Computed values

crystal & space group & system & method & remark & result & expt. \\
\hline
Al$_{2}$NiAg & R3m, #160 & in the Co$_{2}$NiAg lattice & vdW-DF-C09 & - & DOS near E$_{F}$ (about ±0.2 eV) 0.386 states/eV per atom; avg. Fermi velocity v$_{F}$ 6.046 10⁵ m/s & - \\
ZrSiC2 & P3m1 & on the lattice of TiSiC2 & DFT (PBE) & - & average nearest-neighbor distance 1.923 Å; average Zr-site bond length (4 nearest neighbors) 2.062 Å & - \\
TaInS$_{2}$ & P-6m2, #187 & - & PET-OMAD-S (machine-learned potential) & - & E$_{f}$ -0.95 eV/atom & - \\
Sb$_{4}$Te$_{2}$Se & R-3m, #166 & - & PET-MAD-S 1.6 (machine-learned potential) & doubtful: it relaxed to a cell whose proportions differ from the given one's by over 8% & volume 32.9 Å³ per atom & - \\
WCrCN & I-4m2, #119 & at a pressure of 4 GPa & SevenNet-0 (machine-learned potential) & - & volume 9.7 Å³ per atom & - \\
B2 CoGa & Pm-3m, #221 & -3.6% [110] uniaxial strain, lateral dimensions fixed & PET-OMAD-S (machine-learned potential) & - & lowest optical phonon frequency at Γ (imaginary shown as negative) 231.6 cm^-1 & - \\
H & I4/mmm, #139 & uniaxially strained by +2.4% along [001] & GW (G0W0 from LDA) & - & computed E$_{gap}$ 14.28 eV & unstrained H2 (solid, P63/mmc): band gap 15.0 eV (solid molecular hydrogen) \\
Ag2In2GeS6 & Cc & +3.38% shear strain between [010] and [001] & RPBE & - & computed E$_{g}$^dir 0.982 eV & unstrained Ag2In2GeS6 (Cc): optical gap 2.0 eV (single crystal, 200 K) \\
Zn$_{2}$SSe & P3m1, #156 & at a pressure of 1.5 GPa & DFT (PBEsol) & - & lowest optical phonon frequency at Γ (imaginary shown as negative) 58.10 cm^-1; mean high-frequency relative permittivity 6.586 & - \\
AgNiPCl & R3m, #160 & - & WC & - & computed E$_{gap}$ 0.00 eV & - \\
Mn$_{6}$GaSn & P-6m2, #187 & NM calculation & AM05 & - & DOS near E$_{F}$ (about ±0.2 eV) 2.217 states/eV per atom & - \\
Li$_{2}$HfF$_{6}$ & P-31m, #162 & - & r2SCAN meta-GGA & - & computed E$_{gap}$ 8.36 eV & - \\
MgGaAlO4 & Imma & -2% biaxial strain in the (001) plane & PET-OMAD-S (machine-learned potential) & - & volume 9.8 Å³ per atom & - \\
CV$_{2}$ & P-3m1, #164 & biaxially strained by +2.25% in the (0001) plane & DFT (PBEsol) & - & out-of-plane strain ε$_{⊥}$ for the (0001) orientation -1.002 % & - \\
Ga$_{5}$AlN$_{5}$P & Cm, #8 & uniaxially strained by +1% along [010] & r²SCAN+rVV10 & - & volume 12.5 Å³ per atom & - \\
tau-Ta$_{2}$Ni$_{21}$B$_{6}$ & - & - & DFT (PBE) & - & E$_{f}$ -0.33 eV/atom & - \\
Hf$_{2}$PtS$_{5}$Se & - & nanosheet, in-plane uniaxial ε = +2%, ⊥ shortest lattice translation & DFT (PBE) & - & E$_{strained}$ − E$_{unstrained}$ 2.212 meV atom⁻¹; uniaxial stress as force per unit width (positive for tension) 1.012 N/m & - \\
NiSeO$_{3}$F & P2$_{1}$/c, #14 & - & PBE+U & - & maximum atom-resolved spin moment 1.740 Bohr magnetons & - \\
HfMoS$_{4}$ & - & nanosheet, ε$_{biax}$ = +1.5% in plane & rev-vdW-DF2 & - & DOS near E$_{F}$ (about ±0.2 eV) 0.552 states/eV per atom; E$_{strained}$ − E$_{unstrained}$ 5.819 meV atom⁻¹; mean normal membrane stress (tension positive) 1.944 N/m & - \\
Y$_{3}$Al$_{2}$ & P4$_{2}$/mnm, #136 & uniaxially strained by -1.2% along [001] & DFT (PBE) & - & DOS near E$_{F}$ (about ±0.4 eV) 1.196 states/eV per atom; E$_{strained}$ − E$_{unstrained}$ 0.955 meV atom⁻¹; tension-positive uniaxial stress -0.888 GPa & - \\
4H-ZnS & P63mc & +3% shear strain between [11-20] and [1-100] & DFT (PBEsol) & - & E$_{strained}$ − E$_{unstrained}$ 1.821 meV atom⁻¹; shear stress 1.012 GPa & - \\
Rb$_{2}$CuSbCl$_{6}$ & Fm-3m, #225 & - & r2SCAN meta-GGA & - & volume 27.2 Å³ per atom & - \\
SiSSe & I2$_{1}$2$_{1}$2$_{1}$, #24 & in the GeSSe lattice & DFT-LDA & doubtful: it relaxed to a cell whose proportions differ from the given one's by over 8% & computed E$_{gap}$ 2.18 eV & - \\
Cr4GaAlC2 & P-6m2 & - & DFT (PBEsol) & - & DOS near E$_{F}$ (about ±0.2 eV) 0.807 states/eV per atom & - \\
WP$_{2}$ & I4/mmm, #139 & - & MACE-MPA-0 (machine-learned potential) & doubtful: it includes the strain energy of another functional's geometry & E$_{f}$ -0.04 eV/atom & - \\
CoBr$_{2}$ & - & nanosheet, uniaxially strained by +2.4% along a shortest lattice vector & revPBE & - & net magnetic moment μ 1.00 μ_B/atom & - \\
KSn$_{4}$P$_{3}$O$_{12}$ & R3c, #161 & - & revTPSS & doubtful: the result may have an error that comes from the set-up or the analysis & electron band mass 1.41 m0 & - \\
ordered InTe$_{0.25}$Se$_{0.25}$S$_{0.5}$ & P3m1 & - & DFT-LDA & - & lowest optical phonon frequency at Γ (imaginary shown as negative) 27.34 cm^-1 & - \\
In$_{7}$Ga & Cmmm, #65 & uniaxially strained by +1.5% along [100] & DFT (PBE) & - & DOS near E$_{F}$ (about ±0.2 eV) 0.462 states/eV per atom; tension-positive uniaxial stress 0.049 GPa & - \\
Ca$_{2}$Cr$_{2}$O$_{5}$ & Pbam, #55 & biaxially strained by +2% in the (001) plane & optB88-vdW & not the ground state & net magnetic moment μ 0.67 μ_B/atom & - \\
Mg4Ge2SnSiN8 & P1 & +2.25% shear strain between [001] and [100] & DFT (PBE) & - & average nearest-neighbor distance 1.904 Å; shortest N–X distance (X in the first shell) 1.769 Å; maximum first-shell N–neighbour separation r$_{max}$ 2.173 Å & - \\
2H-InAs & - & (0001) in-plane biaxial strain of +3%, no out-of-plane cell relaxation & PET-OMAD-S (machine-learned potential) & - & E$_{strained}$ − E$_{unstrained}$ 18.68 meV atom⁻¹; mean in-plane stress (negative in compression) 3.344 GPa & - \\